Simulation summary

molybdenum mononitride (MoN) [I4/mmm, #139], (101) surface plane, film thickness 5.5 Å / PBE / D(E) averaged from about 0.2 eV below to about 0.2 eV above EF: 0.803 states/eV per atom
SnAl3Y2Si [Cm, #8], (010) surface plane, film thickness 4.1 Å / PBEsol / D(E) averaged from about 0.2 eV below to about 0.2 eV above EF: 0.646 states/eV per atom
Al2CuRu [P4/mmm, #123] / LDA / D(E) averaged from about 0.2 eV below to about 0.2 eV above EF: 0.310 states/eV per atom / average band velocity magnitude at EF: 6.474 10⁵ m/s
AgSc, (110)-oriented film, approximately 10 Å thick, with Li on the outermost Sc sites / PBEsol / D(E) averaged from about 0.2 eV below to about 0.2 eV above EF: 0.556 states/eV per atom
WTiO4 [Pmma], (100) surface, 5.9 Å film / WC / D(E) averaged from about 0.2 eV below to about 0.2 eV above EF: 0.187 states/eV per atom
Co2CaAs2, (101)-oriented film, ca. 11 Å thick, in the ordered crystal's own setting, outermost As sites occupied by P / rVV10 / D(E) averaged from about 0.2 eV below to about 0.2 eV above EF: 0.647 states/eV per atom / spin polarization around the Fermi energy: 9.07 % / largest local spin magnetic moment μ_spin: 0.286 μB
AlCuAg2 [Cm, #8], (010) surface plane, film thickness 4.4 Å / LDA / D(E) averaged from about 0.2 eV below to about 0.2 eV above EF: 0.535 states/eV per atom
B1 vanadium monocarbide, (001) surface plane, film thickness 12.5 Å / PBE / D(E) averaged from about 0.2 eV below to about 0.2 eV above EF: 0.550 states/eV per atom
Zr2CN [P4/mmm, #123] / RPBE / D(E) averaged from about 0.2 eV below to about 0.2 eV above EF: 0.254 states/eV per atom / average band velocity magnitude at EF: 7.919 10⁵ m/s
fcc iridium / PBE / D(E) averaged from about 0.2 eV below to about 0.2 eV above EF: 0.902 states/eV per atom / average band velocity magnitude at EF: 7.987 10⁵ m/s
Mg2Ba, (10-10)-oriented film, thickness: approx. 11 Å / r2SCAN / D(E) averaged from about 0.2 eV below to about 0.2 eV above EF: 0.900 states/eV per atom
NbTa2Ge3Si3 [C2, #5], (001) surface plane, film thickness 20.1 Å / LDA / D(E) averaged from about 0.2 eV below to about 0.2 eV above EF: 0.587 states/eV per atom
hcp ruthenium metal, (0001) surface plane, film thickness 6.4 Å / r2SCAN / D(E) averaged from about 0.2 eV below to about 0.2 eV above EF: 0.864 states/eV per atom
MoTi [Cmmm, #65], (010) surface plane, film thickness 6.9 Å / LDA / D(E) averaged from about 0.2 eV below to about 0.2 eV above EF: 1.190 states/eV per atom
titanium diantimonide (TiSb2) [I4/mcm, #140], (101) surface plane, film thickness 11.0 Å / r2SCAN / D(E) averaged from about 0.2 eV below to about 0.2 eV above EF: 0.565 states/eV per atom
VSi2, (0001) film, about 8 Å thick, with Nb for the outermost V / PBEsol / D(E) averaged from about 0.2 eV below to about 0.2 eV above EF: 0.756 states/eV per atom